First-principles data

| crystal | symmetry | case | method | remark | result | experiment |
|---|---|---|---|---|---|---|
| rock-salt calcium oxide | #225 | under 0.5 GPa | HSE06+D3(BJ) | - | calculated Eg 5.34 eV | CaO (NaCl type, Fm-3m) at ambient pressure: band gap = 7.0 eV (approximate value) |
| sodium metasilicate | #36 | (010) biaxial strain, ε∥ = +2%, ε⊥ = 0 | WC | - | electron effective mass m* 0.47 m_e | - |
| InSnBr₃ | #62 | - | DFT (PBEsol) | - | electron effective mass m* 0.32 m_e | - |
| GeO2 | C2221 | - | DFT (r2SCAN) | doubtful | directional harmonic mean hole mass ⟨1/mh*⟩⁻¹ 4.308 m_e | - |
| HfZrSe₄ | - | ultrathin sheet, uniaxially strained in-plane by -1.2%, normal to a shortest lattice vector | GLLB-SC | - | directional harmonic mean hole mass ⟨1/mh*⟩⁻¹ 0.202 m_e | - |
| InSc₃N₄ | #187 | - | PET-MAD-S 1.6 (machine-learned potential) | - | heat of formation -1.57 eV atom⁻¹ | - |
| SnTe2 | Fd-3m | - | DFT (r2SCAN) | - | electronic density of states near the Fermi level (within about 0.4 eV) 0.548 states/eV per atom | - |
| SnZrO₃ | #99 | - | rVV10 | - | calculated lowest direct band-gap energy E_dir 2.123 eV | - |